Relaxed structures from a DFT study of a W vacancy near the interface of amorphous HfO2 on monolayer WSe2

They can include metastable forms and reference structures, such as a clean host or a free molecule. Learned potentials proposed many of the starting structures, and made any amorphous part.

A periodic cell (H8Hf50O104Se32W15, charge -3, net moment 3 μB), relaxed in r2SCAN+rVV10:
209
Lattice="13.1978 0 0 0 11.4296 0 0 0 20.1295" pbc="T T T"
Se 1.891 0.7 1.497
Se 0.343 3.527 1.547
Se 6.99 3.482 1.534
Se 10.303 3.519 1.546
Se 8.627 6.417 1.515
Se 8.647 0.67 1.552
Se 11.905 0.677 1.568
Se 3.664 3.399 1.648
Se 2.015 6.32 1.595
Se 5.275 6.32 1.555
Se 11.947 6.38 1.555
Se 0.41 9.227 1.582
Se 6.945 9.303 1.623
Se 10.297 9.257 1.567
Se 3.635 9.319 1.726
Se 5.213 0.614 1.799
W 1.92 2.532 3.241
W 8.664 2.571 3.216
W 11.92 2.577 3.233
W 0.343 5.398 3.246
W 3.653 5.358 3.245
W 7.001 5.402 3.174
W 10.284 5.44 3.191
W 5.293 8.208 3.239
W 8.641 8.307 3.212
W 11.934 8.278 3.23
W 0.342 11.154 3.228
W 10.276 11.158 3.243
W 5.421 2.595 3.307
W 2.039 8.209 3.257
W 7.065 11.235 3.296
Se 2.092 0.588 4.783
Se 5.344 6.3 4.849
Se 8.627 6.388 4.84
Se 8.707 0.71 4.949
Se 11.927 0.674 4.91
Se 3.625 3.437 4.888
Se 0.331 3.517 4.934
Se 7.082 3.566 4.894
Se 10.281 3.559 4.879
Se 2.002 6.318 4.912
Se 11.902 6.382 4.901
Se 3.722 9.123 4.945
Se 0.405 9.233 4.887
Se 6.954 9.241 4.867
Se 10.284 9.235 4.902
Se 5.457 0.744 5.125
H 3.046 5.909 6.932
H 5.915 6.617 7.034
O 5.44 3.458 7.243
H 8.5 7.106 7.278
H 0.454 0.302 7.396
O 3.573 6.103 7.725
O 0.169 10.859 7.713
O 0.991 2.088 7.757
O 10.971 2.547 7.79
Hf 5.996 1.677 7.887
O 6.2 6.294 7.907
O 8.427 7.749 8
O 2.83 9.395 8.223
O 4.063 0.969 8.283
O 7.995 1.36 8.417
O 13.104 5.013 8.542
O 1.065 7.666 8.548
Hf 12.711 3.12 8.59
Hf 5.039 4.681 8.72
O 11.963 8.65 8.916
O 6.061 11.134 8.895
O 10.704 6.397 9.041
Hf 2.435 1.895 9.066
O 3.207 3.798 9.144
Hf 3.021 7.513 9.099
Hf 0.697 9.655 9.097
Hf 9.921 2.042 9.305
Hf 10.039 8.263 9.309
O 5.043 8.533 9.342
Hf 4.11 10.493 9.276
Hf 6.86 7.487 9.478
O 5.874 2.898 9.639
O 8.781 3.764 9.593
Hf 12.765 6.688 9.563
O 9.875 11.239 9.674
O 2.134 11.411 9.816
O 8.14 9.215 9.868
Hf 7.806 11.251 9.86
O 11.836 1.34 10.127
O 0.88 2.921 10.216
O 6.524 5.492 10.21
O 4.106 6.056 10.217
O 11.294 3.624 10.334
Hf 9.935 5.18 10.604
O 1.659 6.238 10.603
O 2.268 9.043 10.64
O 8.827 7.043 10.733
O 13.069 10.568 10.912
Hf 7.282 3.323 10.989
Hf 2.394 4.361 10.986
O 8.369 1.462 11.066
O 3.215 2.136 11.123
O 13.143 8.013 11.202
O 10.521 9.005 11.221
Hf 11.188 11.146 11.248
O 4.322 10.767 11.347
O 11.592 6.056 11.407
O 6.42 7.853 11.598
O 7.069 10.51 11.691
Hf 12.666 2.654 11.753
Hf 1.703 10.962 11.839
Hf 5.254 6.078 11.899
O 8.859 4.349 12.12
Hf 1.756 7.728 12.137
Hf 8.475 8.774 12.071
O 6.294 1.912 12.314
Hf 4.391 1.281 12.425
O 0.903 4.21 12.369
O 3.772 4.7 12.39
O 6.331 4.439 12.526
O 3.854 7.811 12.475
O 0.745 1.217 12.642
O 11.215 1.304 12.569
Hf 5.311 9.382 12.617
Hf 11.729 7.647 12.662
O 9.37 10.657 12.892
Hf 7.641 0.519 13.149
O 1.385 9.462 13.174
O 2.95 0.154 13.35
O 11.788 3.713 13.294
O 9.766 8.058 13.519
O 0.462 7.038 13.573
O 5.601 11.291 13.642
O 7.195 8.951 13.727
O 8.594 2.239 13.799
O 11.972 9.458 13.753
Hf 7.853 4.213 13.928
O 3.685 2.469 13.988
Hf 0.035 5.022 14.103
O 7.982 6.217 14.131
O 5.262 6.31 14.086
Hf 10.57 2.389 14.194
O 11.444 6.186 14.157
Hf 4.288 4.351 14.424
Hf 1.86 1.509 14.466
O 2.703 5.599 14.594
O 4.854 8.999 14.64
O 0.653 3.081 14.805
Hf 10.274 9.966 14.782
O 7.667 0.042 15.144
O 10.589 0.557 15.055
O 6.241 3.846 15.076
O 9.604 4.251 15.136
Hf 6.653 7.557 15.119
Hf 0.373 9.325 15.142
Hf 9.758 6.478 15.175
Hf 3.545 7.293 15.262
O 1.186 11.24 15.447
Hf 5.606 10.763 15.613
O 2.202 8.663 15.767
O 10.171 8.304 15.997
O 11.471 2.61 16.076
O 13.154 5.13 16.108
O 11.953 10.141 16.202
O 2.26 2.08 16.465
O 4.207 3.983 16.524
O 7.95 6.863 16.484
O 5.217 7.135 16.453
O 13.134 7.822 16.622
O 6.035 1.143 16.734
O 6.653 9.409 16.667
O 3.983 11.101 16.82
O 8.093 2.874 16.898
Hf 0.221 3.198 16.887
O 9.56 10.666 16.912
Hf 11.403 0.572 17.024
Hf 8.22 0.787 17.041
Hf 6.162 3.394 17.091
O 10.209 5.822 17.089
O 2.982 6.569 17.07
Hf 10.077 3.727 17.246
Hf 1.925 0.128 17.413
O 0.052 1.172 17.576
Hf 12.38 6.149 17.801
Hf 1.697 7.956 17.827
O 9.946 1.653 17.909
Hf 10.596 9.005 17.872
Hf 3.176 3.122 18.089
O 11.891 4.106 18.124
O 6.436 5.14 18.052
O 1.375 9.902 18.236
O 1.385 3.778 18.348
Hf 4.714 6.451 18.27
Hf 8.114 6.435 18.374
Hf 5.025 0.536 18.527
O 7.313 0.046 18.64
O 8.789 8.424 18.646
O 5.19 2.62 18.684
Hf 6.928 9.438 18.686
O 3.073 1.149 18.781
O 11.344 7.519 18.805
O 11.441 10.69 18.758
O 8.993 4.589 18.916
O 0.76 6.585 18.854
O 6.417 7.47 18.958
O 3.499 7.911 19.063
O 3.618 4.93 19.152
O 5.163 10.12 19.175
H 12.255 10.65 19.278
H 2.73 5.273 19.371
H 8.534 4.022 19.554
H 3.681 8.512 19.826

A periodic cell (H8Hf50O104Se32W15, charge +2), relaxed in r2SCAN+rVV10:
209
Lattice="13.1978 0 0 0 11.4296 0 0 0 20.1295" pbc="T T T"
Se 3.808 8.884 1.349
Se 0.446 3.324 1.41
Se 2.097 6.109 1.439
Se 5.463 6.11 1.44
Se 0.44 9.049 1.424
Se 8.784 0.518 1.507
Se 12.03 0.513 1.482
Se 3.799 3.273 1.536
Se 10.433 3.34 1.513
Se 7.154 3.357 1.478
Se 12.044 6.192 1.482
Se 8.768 6.268 1.477
Se 10.394 9.104 1.521
Se 7.128 9.164 1.51
Se 5.455 0.538 1.694
Se 2.377 0.329 2.138
W 0.473 5.198 3.143
W 3.772 5.231 3.124
W 7.139 5.265 3.13
W 10.407 5.274 3.143
W 2.059 8.013 3.051
W 5.495 8.012 3.056
W 12.055 8.105 3.147
W 8.773 2.411 3.176
W 12.097 2.382 3.186
W 5.565 2.485 3.228
W 2.003 2.594 3.19
W 8.743 8.155 3.166
W 0.298 10.873 3.191
W 10.409 11.015 3.196
W 7.18 11.052 3.229
Se 3.8 9.195 4.362
Se 2.223 0.464 4.541
Se 3.775 3.362 4.83
Se 10.422 3.38 4.823
Se 2.119 6.203 4.776
Se 5.438 6.192 4.758
Se 8.76 6.237 4.809
Se 12.042 6.207 4.821
Se 0.508 9.01 4.839
Se 7.042 9.092 4.809
Se 10.404 9.072 4.837
Se 8.806 0.543 4.897
Se 12.037 0.508 4.912
Se 0.44 3.395 4.929
Se 7.199 3.441 4.861
Se 5.56 0.647 4.974
H 5.713 6.731 7.066
O 5.421 3.478 7.213
H 2.71 5.658 7.285
H 8.45 7.014 7.324
H 0.368 0.384 7.505
O 0.151 10.871 7.625
O 0.922 2.125 7.733
O 3.481 6.107 7.659
O 10.964 2.487 7.815
O 6.062 6.342 7.879
Hf 5.942 1.729 7.991
O 8.352 7.726 7.97
O 2.804 9.415 8.148
O 3.986 1.008 8.229
O 7.946 1.361 8.411
O 13.058 5.077 8.427
O 1.013 7.703 8.513
Hf 12.657 3.206 8.606
Hf 4.954 4.713 8.706
O 11.899 8.672 8.873
O 5.987 11.168 8.895
O 10.638 6.42 9.002
Hf 2.371 1.941 9.055
O 3.115 3.852 9.124
Hf 2.971 7.557 9.082
Hf 0.616 9.678 9.071
Hf 4.04 10.52 9.249
Hf 9.874 2.028 9.332
Hf 9.966 8.287 9.278
O 4.969 8.552 9.316
Hf 12.704 6.722 9.52
Hf 6.786 7.493 9.465
O 5.776 2.904 9.643
O 8.723 3.755 9.578
O 9.823 11.215 9.708
O 2.071 0.02 9.772
O 8.058 9.211 9.828
Hf 7.758 11.245 9.848
O 0.787 2.933 10.219
O 6.447 5.472 10.179
O 4.035 6.069 10.207
O 11.664 1.353 10.324
O 11.265 3.67 10.292
Hf 9.871 5.2 10.553
O 1.577 6.261 10.58
O 2.206 9.074 10.579
O 8.742 7.044 10.702
O 13.022 10.614 10.887
Hf 7.219 3.372 10.986
Hf 2.309 4.388 11.019
O 8.306 1.47 11.067
O 3.149 2.205 11.115
O 13.077 8.062 11.155
O 10.444 8.98 11.193
O 4.229 10.807 11.329
Hf 11.116 11.092 11.341
O 11.526 6.084 11.365
O 6.34 7.864 11.555
O 6.998 10.512 11.665
Hf 12.576 2.642 11.796
Hf 1.666 11.031 11.787
Hf 5.163 6.113 11.897
Hf 8.375 8.747 12.044
O 8.77 4.385 12.08
Hf 1.685 7.754 12.09
O 6.234 1.949 12.287
Hf 4.333 1.337 12.412
O 0.79 4.241 12.372
O 3.778 7.881 12.41
O 6.224 4.461 12.55
O 3.599 4.855 12.487
O 0.726 1.273 12.641
Hf 11.653 7.662 12.596
Hf 5.221 9.393 12.582
O 11.235 1.18 12.813
O 9.301 10.688 12.843
Hf 7.566 0.552 13.078
O 1.299 9.53 13.131
O 2.9 0.207 13.339
O 11.672 3.698 13.318
O 0.402 7.017 13.502
O 9.7 8.1 13.49
O 11.851 9.577 13.602
O 5.537 11.32 13.608
O 7.073 8.935 13.689
O 8.508 2.269 13.793
Hf 7.822 4.261 13.906
O 3.652 2.556 13.969
O 5.199 6.419 14.045
Hf 13.094 5.046 14.088
O 11.367 6.221 14.115
O 7.972 6.265 14.079
Hf 10.474 2.36 14.258
Hf 1.856 1.596 14.431
Hf 4.289 4.455 14.479
O 4.734 9.039 14.674
Hf 10.167 10.029 14.69
O 0.644 3.165 14.815
O 2.79 5.689 14.979
Hf 0.279 9.534 14.96
O 6.252 4.054 15.145
Hf 6.625 7.52 15.111
O 7.622 11.375 15.084
O 9.572 4.279 15.15
Hf 9.717 6.527 15.16
O 10.041 0.641 15.417
Hf 3.554 7.436 15.434
O 1.192 11.289 15.445
Hf 5.615 10.763 15.539
O 1.848 8.525 15.707
O 10.058 8.411 15.916
O 11.806 10.376 15.994
O 11.478 2.572 16.082
O 13.052 5.199 16.135
O 2.223 2.107 16.49
O 4.216 3.872 16.521
O 7.948 6.789 16.457
O 5.259 6.883 16.479
O 6.69 9.328 16.533
O 6.03 1.199 16.61
O 12.731 8.1 16.786
O 3.997 11.097 16.844
Hf 8.263 0.847 16.878
O 8.089 2.917 16.886
Hf 0.224 3.219 16.866
Hf 6.179 3.528 17.129
O 10.22 5.871 17.122
Hf 11.365 0.605 17.172
Hf 10.066 3.724 17.235
Hf 1.956 0.216 17.412
O 9.326 10.526 17.399
O 3.246 7.514 17.481
O 0.041 1.212 17.609
Hf 1.382 8.187 17.753
Hf 10.845 8.896 17.759
Hf 12.332 6.044 17.923
O 9.925 1.712 17.988
Hf 3.192 3.17 18.1
O 11.871 4.056 18.182
O 6.432 5.205 18.226
O 1.391 3.831 18.329
Hf 8.221 6.408 18.338
Hf 5.125 0.596 18.386
Hf 7.446 9.537 18.363
O 1.318 10.05 18.394
O 7.237 0.163 18.531
Hf 4.874 6.713 18.479
O 9.023 8.272 18.626
O 5.224 2.62 18.687
O 0.856 6.589 18.729
O 11.692 10.57 18.696
O 3.104 1.167 18.814
O 9.034 4.54 18.928
O 6.638 7.662 18.896
H 12.636 10.485 18.929
O 3.611 5.113 18.963
H 2.699 5.475 19.014
O 11.417 7.47 18.956
O 5.433 10.075 19.073
H 4.761 9.382 19.242
H 8.507 3.937 19.471
O 3.884 7.998 19.92

A periodic cell (H8Hf50O104Se32W15, charge +1, net moment 1 μB), relaxed in r2SCAN+rVV10:
209
Lattice="13.1978 0 0 0 11.4296 0 0 0 20.1295" pbc="T T T"
Se 0.436 3.339 1.412
Se 2.086 6.113 1.441
Se 5.455 6.116 1.431
Se 3.804 8.902 1.357
Se 0.433 9.052 1.407
Se 8.768 0.526 1.496
Se 12.014 0.528 1.468
Se 3.794 3.298 1.519
Se 7.137 3.355 1.475
Se 10.417 3.352 1.504
Se 12.027 6.202 1.471
Se 8.75 6.276 1.466
Se 10.385 9.113 1.508
Se 7.122 9.183 1.504
Se 5.431 0.541 1.668
Se 2.346 0.355 2.05
W 2.05 8.023 3.041
W 5.489 8.015 3.047
W 0.443 5.214 3.137
W 3.771 5.24 3.118
W 7.127 5.269 3.121
W 10.39 5.286 3.134
W 12.045 8.114 3.135
W 8.765 2.415 3.167
W 12.075 2.397 3.173
W 5.533 2.498 3.219
W 2.02 2.594 3.177
W 8.735 8.163 3.154
W 0.304 10.883 3.159
W 10.398 11.024 3.182
W 7.166 11.068 3.218
Se 3.794 9.195 4.353
Se 2.269 0.45 4.457
Se 3.772 3.381 4.824
Se 7.183 3.438 4.844
Se 10.408 3.391 4.813
Se 2.106 6.208 4.762
Se 5.433 6.202 4.753
Se 8.744 6.248 4.799
Se 12.023 6.222 4.814
Se 0.504 9.025 4.82
Se 7.036 9.104 4.795
Se 10.395 9.082 4.824
Se 8.798 0.548 4.886
Se 12.038 0.514 4.885
Se 0.431 3.402 4.904
Se 5.55 0.652 4.985
H 5.784 6.67 7.047
H 2.792 5.736 7.145
O 5.415 3.472 7.222
H 8.446 7.048 7.303
H 0.368 0.381 7.498
O 0.93 2.119 7.745
O 3.508 6.119 7.67
O 0.147 10.875 7.651
O 10.966 2.484 7.823
O 6.098 6.314 7.891
Hf 5.949 1.715 7.962
O 8.354 7.74 7.973
O 3.992 1.002 8.241
O 2.8 9.415 8.165
O 7.951 1.353 8.415
O 13.055 5.072 8.445
O 1.016 7.696 8.522
Hf 12.662 3.198 8.605
Hf 4.962 4.7 8.713
O 11.901 8.668 8.882
O 5.992 11.161 8.896
O 10.638 6.419 9.009
Hf 2.378 1.937 9.061
O 3.121 3.847 9.141
Hf 2.975 7.548 9.082
Hf 0.623 9.674 9.078
Hf 9.874 2.023 9.335
Hf 9.967 8.286 9.28
O 4.976 8.549 9.316
Hf 4.046 10.516 9.256
Hf 12.704 6.719 9.527
Hf 6.789 7.488 9.467
O 5.789 2.892 9.638
O 8.723 3.75 9.584
O 9.823 11.21 9.714
O 2.078 0.019 9.786
O 8.059 9.209 9.84
Hf 7.757 11.243 9.853
O 0.788 2.928 10.226
O 6.449 5.462 10.198
O 4.045 6.077 10.209
O 11.668 1.345 10.325
O 11.263 3.662 10.302
Hf 9.87 5.194 10.557
O 1.583 6.256 10.589
O 2.206 9.072 10.594
O 8.741 7.04 10.702
O 13.022 10.607 10.896
Hf 7.214 3.366 10.988
Hf 2.309 4.382 11.026
O 8.306 1.466 11.073
O 3.151 2.204 11.127
O 13.079 8.055 11.164
O 10.445 8.976 11.197
O 4.239 10.802 11.337
Hf 11.116 11.088 11.345
O 11.524 6.079 11.371
O 6.341 7.86 11.562
O 6.997 10.509 11.674
Hf 12.576 2.636 11.798
Hf 1.664 11.02 11.796
Hf 5.167 6.109 11.905
Hf 8.375 8.743 12.048
O 8.766 4.387 12.084
Hf 1.69 7.748 12.099
O 6.232 1.941 12.292
Hf 4.334 1.329 12.419
O 0.789 4.233 12.377
O 3.781 7.879 12.425
O 3.598 4.856 12.492
O 0.725 1.266 12.647
O 6.217 4.451 12.562
Hf 11.655 7.658 12.603
Hf 5.227 9.39 12.598
O 11.233 1.176 12.814
O 9.302 10.684 12.848
Hf 7.565 0.547 13.087
O 1.297 9.52 13.14
O 2.9 0.199 13.345
O 11.67 3.693 13.319
O 0.404 7.005 13.506
O 9.701 8.094 13.491
O 11.852 9.57 13.61
O 5.538 11.316 13.624
O 7.078 8.929 13.697
O 8.506 2.268 13.792
Hf 7.821 4.26 13.912
O 3.654 2.55 13.974
Hf 13.092 5.039 14.091
O 11.367 6.216 14.119
O 7.972 6.262 14.088
O 5.205 6.417 14.056
Hf 10.471 2.358 14.261
Hf 1.857 1.59 14.437
Hf 4.296 4.448 14.485
O 4.743 9.036 14.688
Hf 10.167 10.03 14.695
O 0.642 3.158 14.814
O 2.797 5.681 14.986
Hf 0.278 9.527 14.975
Hf 6.63 7.52 15.131
O 7.624 11.377 15.091
O 6.257 4.052 15.154
O 9.572 4.274 15.15
Hf 9.717 6.523 15.167
O 10.042 0.642 15.416
Hf 3.562 7.429 15.441
O 1.195 11.285 15.451
Hf 5.618 10.762 15.561
O 1.86 8.525 15.706
O 10.061 8.409 15.917
O 11.805 10.381 15.993
O 11.477 2.57 16.081
O 13.052 5.195 16.134
O 2.225 2.106 16.491
O 4.221 3.864 16.525
O 7.956 6.781 16.468
O 5.264 6.887 16.493
O 6.705 9.33 16.545
O 6.034 1.19 16.632
O 12.746 8.117 16.77
Hf 8.264 0.845 16.89
O 8.089 2.914 16.886
Hf 0.227 3.21 16.868
O 3.999 11.098 16.858
Hf 6.184 3.534 17.144
O 10.233 5.863 17.117
Hf 11.365 0.604 17.177
Hf 10.066 3.722 17.238
Hf 1.969 0.215 17.417
O 9.342 10.532 17.397
O 3.248 7.511 17.481
O 0.041 1.21 17.609
Hf 1.389 8.189 17.756
Hf 10.851 8.898 17.757
Hf 12.339 6.03 17.925
O 9.926 1.713 17.991
Hf 3.195 3.175 18.11
O 11.874 4.046 18.183
O 6.433 5.209 18.235
O 1.393 3.84 18.317
Hf 5.133 0.598 18.42
Hf 8.22 6.408 18.358
Hf 7.449 9.536 18.388
O 1.325 10.053 18.393
O 7.248 0.16 18.544
Hf 4.868 6.724 18.505
O 9.031 8.273 18.62
O 5.227 2.627 18.693
O 0.862 6.586 18.717
O 11.697 10.569 18.693
O 3.106 1.173 18.82
O 9.036 4.538 18.924
O 11.43 7.469 18.939
O 6.645 7.663 18.899
O 3.608 5.119 18.955
H 2.696 5.479 19.022
H 12.635 10.491 18.951
O 5.432 10.065 19.059
H 4.763 9.373 19.255
H 8.535 3.942 19.5
O 3.889 8.02 19.906

A periodic cell (H8Hf50O104Se32W15, charge -2, net moment 2 μB), relaxed in r2SCAN+rVV10:
209
Lattice="13.1978 0 0 0 11.4296 0 0 0 20.1295" pbc="T T T"
Se 11.844 0.692 1.549
Se 0.314 3.514 1.545
Se 6.96 3.49 1.535
Se 10.271 3.513 1.544
Se 1.994 6.287 1.52
Se 5.259 6.328 1.511
Se 8.604 6.4 1.524
Se 11.918 6.367 1.548
Se 0.346 9.243 1.547
Se 1.875 0.665 1.568
Se 8.614 0.668 1.566
Se 7.009 9.298 1.557
Se 10.278 9.253 1.556
Se 3.644 3.413 1.651
Se 5.233 0.631 1.76
Se 3.619 9.461 1.933
W 8.627 2.579 3.216
W 11.881 2.57 3.237
W 0.339 5.406 3.231
W 3.63 5.402 3.228
W 6.945 5.407 3.176
W 10.264 5.425 3.19
W 1.906 8.107 3.196
W 5.444 8.19 3.177
W 8.627 8.31 3.208
W 11.905 8.276 3.214
W 0.262 11.18 3.217
W 10.255 11.157 3.238
W 1.896 2.561 3.252
W 5.393 2.586 3.297
W 7.037 11.151 3.281
Se 3.663 9.544 4.333
Se 1.978 0.64 4.819
Se 8.604 6.377 4.83
Se 8.66 0.696 4.924
Se 11.874 0.682 4.925
Se 0.295 3.535 4.93
Se 3.616 3.469 4.88
Se 7.04 3.57 4.892
Se 10.247 3.554 4.885
Se 1.988 6.332 4.928
Se 5.302 6.359 4.855
Se 11.884 6.378 4.887
Se 0.366 9.238 4.864
Se 6.985 9.226 4.9
Se 10.271 9.228 4.898
Se 5.44 0.732 5.098
H 2.958 5.783 7.04
H 5.922 6.6 7.04
O 5.431 3.445 7.247
H 8.509 7.088 7.292
H 0.452 0.308 7.424
O 3.577 6.09 7.718
O 0.178 10.847 7.701
O 0.987 2.084 7.763
O 10.979 2.542 7.797
Hf 5.995 1.675 7.914
O 6.201 6.281 7.915
O 8.431 7.74 8.005
O 2.88 9.374 8.174
O 4.062 0.961 8.283
O 7.998 1.351 8.422
O 13.117 5.017 8.532
O 1.077 7.667 8.545
Hf 12.714 3.127 8.6
Hf 5.043 4.673 8.731
O 11.97 8.649 8.917
O 6.06 11.129 8.907
O 10.712 6.396 9.043
Hf 2.435 1.888 9.071
O 3.209 3.792 9.15
Hf 3.032 7.511 9.107
Hf 0.693 9.649 9.1
Hf 9.925 2.035 9.311
Hf 10.043 8.262 9.314
Hf 4.111 10.482 9.278
O 5.055 8.52 9.351
Hf 6.869 7.476 9.488
O 5.879 2.888 9.644
O 8.788 3.758 9.599
Hf 12.772 6.686 9.563
O 9.881 11.23 9.684
O 2.134 11.393 9.8
O 8.143 9.208 9.873
Hf 7.812 11.244 9.868
O 11.828 1.338 10.15
O 0.881 2.918 10.223
O 6.527 5.48 10.219
O 4.11 6.047 10.222
O 11.306 3.628 10.337
Hf 9.942 5.178 10.607
O 1.662 6.235 10.605
O 2.289 9.031 10.612
O 8.832 7.037 10.736
O 13.081 10.57 10.914
Hf 7.292 3.322 10.999
Hf 2.393 4.361 10.992
O 8.378 1.458 11.072
O 3.209 2.111 11.125
O 13.153 8.019 11.198
O 10.527 8.998 11.225
Hf 11.195 11.141 11.264
O 11.602 6.06 11.407
O 4.311 10.76 11.356
O 6.427 7.846 11.607
O 7.071 10.506 11.696
Hf 12.666 2.655 11.765
Hf 1.719 10.978 11.836
Hf 5.256 6.074 11.905
O 8.862 4.35 12.123
Hf 1.761 7.734 12.134
Hf 8.477 8.769 12.076
O 6.3 1.908 12.313
Hf 4.398 1.279 12.433
O 0.904 4.212 12.376
O 3.772 4.696 12.396
O 6.332 4.433 12.536
O 3.858 7.81 12.473
O 0.758 1.221 12.646
O 11.232 1.292 12.601
Hf 5.312 9.378 12.62
Hf 11.735 7.65 12.66
O 9.375 10.657 12.893
Hf 7.647 0.518 13.151
O 1.397 9.472 13.164
O 11.792 3.714 13.306
O 2.957 0.155 13.363
O 9.774 8.059 13.522
O 0.473 7.05 13.579
O 5.606 11.291 13.645
O 7.199 8.952 13.734
O 11.975 9.474 13.739
O 8.593 2.243 13.801
Hf 7.856 4.216 13.934
O 3.691 2.47 13.994
Hf 0.041 5.028 14.109
O 7.988 6.221 14.129
O 5.26 6.311 14.092
Hf 10.568 2.391 14.206
O 11.453 6.192 14.158
Hf 4.292 4.351 14.431
Hf 1.866 1.515 14.468
O 2.707 5.598 14.611
O 4.854 8.998 14.646
O 0.662 3.091 14.816
Hf 10.282 9.971 14.778
O 10.526 0.569 15.098
O 6.246 3.858 15.089
O 9.609 4.254 15.142
Hf 6.653 7.552 15.114
Hf 0.379 9.338 15.131
O 7.669 0.039 15.154
Hf 9.765 6.481 15.174
Hf 3.542 7.293 15.277
O 1.195 11.243 15.453
Hf 5.61 10.765 15.613
O 2.201 8.671 15.781
O 10.178 8.311 15.993
O 11.479 2.61 16.086
O 13.159 5.145 16.118
O 11.951 10.163 16.18
O 2.269 2.082 16.476
O 4.211 3.98 16.531
O 7.954 6.865 16.481
O 5.218 7.132 16.46
O 6.033 1.148 16.738
O 13.129 7.859 16.651
O 6.658 9.411 16.668
O 8.098 2.876 16.904
Hf 0.226 3.206 16.891
O 3.996 11.088 16.85
Hf 11.4 0.577 17.045
Hf 8.224 0.792 17.041
O 9.558 10.661 16.977
Hf 6.167 3.401 17.098
O 10.215 5.829 17.095
O 2.976 6.58 17.095
Hf 10.086 3.733 17.251
Hf 1.928 0.142 17.418
O 0.057 1.18 17.583
Hf 12.397 6.154 17.82
Hf 1.705 7.993 17.837
O 9.948 1.661 17.93
Hf 10.629 8.998 17.861
Hf 3.183 3.124 18.095
O 11.899 4.115 18.134
O 6.435 5.15 18.065
Hf 4.715 6.473 18.28
O 1.371 9.932 18.275
O 1.392 3.787 18.355
Hf 8.123 6.433 18.367
Hf 5.036 0.535 18.533
O 7.283 0.052 18.641
O 8.806 8.421 18.643
O 5.192 2.615 18.692
Hf 6.977 9.438 18.664
O 3.078 1.149 18.798
O 11.344 7.507 18.824
O 11.516 10.664 18.753
O 8.996 4.589 18.919
O 0.785 6.614 18.867
O 6.43 7.489 18.952
O 3.578 8.049 19.041
O 3.604 4.955 19.15
H 4.07 8.894 19.247
O 5.162 10.088 19.212
H 12.39 10.577 19.161
H 2.691 5.276 19.294
H 8.525 4.016 19.541
